crystal, system, theory, ¹³C Fermi contact term a [MHz], b(¹³C) (where A∥ = a + 2b) [MHz], Voronoi atomic spin population ρ [electrons], net s-electron spin within the atom's projector augmented-wave sphere [electrons], spin-up minus spin-down p occupation in the atom's PAW sphere [electrons]
4H-SiC, "F_C defect, 4H polytype, charge 0, spin 1/2, on the quasi-cubic site of C, about Cs symmetry, nucleus: C with 4 Si at 1.87 to 1.89 Å, 4.4 Å from the atom with the most spin, mean of 2 alike", HSE06, 31.2, 1.83, 0.020, 0.004, 0.010